Computed values

DFT-PBEsol run on ScAuOSe (P21), neutral Se-on-Au antisite (2-fold site), supercell of 32 atoms finished: average displacement of first-nearest-neighbor atoms away from the defect site = 0.128 Å
N12 run on cesium rhenium oxide (Cs3ReO5) (Cmcm), neutral missing O atom (site 2 of 3), 36-atom cell, μi = μi(pure element) (remark: doubtful: it includes the strain energy of another functional's geometry) finished: E_f = 3.09 eV
DFT-r2SCAN run on ordered Ga0.6Al0.4P0.8Sb0.2 (Imm2), (0 1 0) face, t_film = 4.0 Å finished: average nearest-neighbor distance = 2.317 Å, film thickness t from the outermost nuclear positions = 4.571 Å, shortest interatomic distance = 2.267 Å
rev-vdW-DF2 run on Hf3SiC (Cmcm), (1 1 0) face, t_film = 13.0 Å finished: computed bandgap = 0.00 eV
DFT-PBEsol run on magnesium lead phosphide (MgPbP2) (I-42d) finished: C33 = 72.97 GPa, C44 = 31.42 GPa, highest Γ-point phonon frequency of the simulation cell = 354.5 cm⁻¹, Voigt-Reuss-Hill Poisson ratio ν_VRH = 0.319, vL (polycrystal) = 4.215 km s⁻¹, polycrystalline shear wave velocity = 2.175 km s⁻¹
DFT-r2SCAN run on ZrVSi2O7 (C2), neutral O vacancy (site 3 of 4), 33-atom cell finished: total spin magnetic moment of the cell = 8.999 Bohr magnetons, largest on-site spin moment = 2.567 Bohr magnetons
PET-OMAD-S (machine-learned potential) run on ordered InAs0.8Sb0.2 (Imm2) finished: Voigt–Reuss–Hill shear modulus = 23.45 GPa, E_Hill = 60.80 GPa, Voigt-Reuss-Hill Poisson ratio ν_VRH = 0.296, HV (empirical estimate) = 3.541 GPa, vL (polycrystal) = 3.799 km s⁻¹, polycrystalline shear wave velocity = 2.043 km s⁻¹
r2SCAN+SOC run on lithium tantalum ruthenium silicide (LiTaRuSi) (F-43m) finished: formation energy from the elements = -0.54 eV atom⁻¹